At the PET-OMAD-S+D3(BJ) (machine-learned potential) level, ZnBeTe2 in Pmc21, no. 26 shows a frequency of the lowest Γ-point optical mode (negative values denote imaginary frequencies) of 45.40 cm-1, a mean κ_lat (T = 300 K) of 20.16 W m⁻¹ K⁻¹ and an isotropic average of the lattice thermal conductivity tensor at room temperature in the absence of isotopic disorder of 21.41 W m⁻¹ K⁻¹.

According to r²SCAN, ordered Sn0.5Ge2.5N4 in F-43m, no. 216 has a frequency of the lowest Γ-point optical mode (negative values denote imaginary frequencies) of 154.5 cm-1, a mean κ_lat (T = 300 K) of 31.90 W m⁻¹ K⁻¹ and an isotropic average of the lattice thermal conductivity tensor at room temperature in the absence of isotopic disorder of 33.56 W m⁻¹ K⁻¹.

At the rev-vdW-DF2 level, Y3Au2Ge in P4/mmm shows a DOS near EF (about ±0.2 eV) of 0.701 states/eV per atom.

According to r2SCAN+SOC, La2CaTe3 in P-3m1, no. 164 has a DOS near EF (about ±0.2 eV) of 0.452 states/eV per atom.

At the HLE17 level, Al4N2PAs in I-42m, no. 121 shows a DOS near EF (about ±0.2 eV) of 0.108 states/eV per atom.

At the r²SCAN level, Ni5Fe4 in I4/mmm, no. 139 (remark: without LO-TO splitting) shows a highest-frequency Γ mode without LO–TO splitting of 295 cm-1.

At the GGA-PBEsol level, ordered K0.5Na0.5AgTe in P-3m1, no. 164 shows a frequency of the lowest Γ-point optical mode (negative values denote imaginary frequencies) of 29.57 cm-1.

According to HSE, Al2ZnSiP4 in I-42m, no. 121 has a computed band gap Eg of 2.2 eV.

According to r²SCAN, NiAlW2 in Pmm2, no. 25 has a formation enthalpy of 0.1 eV/atom.

According to GGA-PBEsol, SnCdAgNaO4 in I-4, no. 82 has a shear modulus (VRH average) of 10.60 GPa, an aggregate Young's modulus Y (VRH) of 30.41 GPa, a stiffness matrix element C11 of 85.37 GPa, a stiffness matrix element C12 of 80.91 GPa, a stiffness matrix element C13 of 66.93 GPa and a stiffness matrix element C33 of 94.18 GPa.

According to GGA-PBEsol, CuHg2GaSe4 in I-4 (+0.75% shear strain between [110] and [001]) has a strain energy per atom of 0.124 meV per atom and a τ_shear of 0.214 GPa.

At the r²SCAN level, YSc2In2N5 in R-3m (-0.75% biaxial strain in the (0001) plane) shows a unit-cell edge length a of 3.288 Å, a unit-cell parameter c of 39.84 Å, a crystal density of 6.391 g cm⁻³, a mean nearest-neighbour distance of 2.304 Å, a shortest Sc nearest-neighbour distance of 2.267 Å and a longest Sc bond length in the first coordination shell of 2.296 Å.

According to GGA-PBEsol, YAgO in P4/nmm (on the lattice of LaAgO) has a frequency of the lowest Γ-point optical mode (negative values denote imaginary frequencies) of 17.43 cm-1.

According to PET-OMAD-S (machine-learned potential), ordered MgS0.25Se0.75 in Pm-3m, no. 221 (at 3 gigapascals) has a V/N of 19 Å³/atom.

According to AK13, ordered Ga0.75Al0.25P0.75Sb0.25 in Amm2, no. 38 has a hole eff. mass (directional harmonic avg.) of 0.235 m₀.

According to PET-OMat-S (machine-learned potential), HfMo2Si2C5 in R3m has a V/N of 13 Å³/atom.